crystal  symmetry  theory  result
CuMgF5  C2/c  HSE  calculated least direct gap 3.63 eV
La3Y13O24  P1  r²SCAN  calculated least direct gap 4.40 eV
triclinic FeV2O6  #1  HSE  calculated least direct gap 1.46 eV
trigonal MoCl4 (molybdenum tetrachloride)  #162  HSE  calculated least direct gap 1.49 eV
monoclinic ZnGe2VO6  #14  HSE  calculated least direct gap 1.04 eV
KNaMgCl4  P21/m  r2SCAN+rVV10  calculated least direct gap 5.64 eV
MoP3O9  Cc  HSE  calculated least direct gap 4.64 eV
monoclinic Sr2GeSe2S2  #11  HSE  calculated least direct gap 2.63 eV; calculated band gap with spin-orbit coupling 2.56 eV